Computed values

PBEsol+DMFT gives Li₂TiTeO₆ (space group No. 146) a largest screened d-shell local moment in the paramagnetic phase of 0.000 μ_B and an instantaneous d-shell moment (maximum over sites) of 1.165 μ_B.

r2SCAN predicts that a germanium-on-silicon substitution (site 1 of 2) in CaLaAgSi₃ (space group No. 69) (substituted fraction x = 1/12) has a D(E) averaged from about 0.4 eV below to about 0.4 eV above EF of 0.349 states/eV per atom.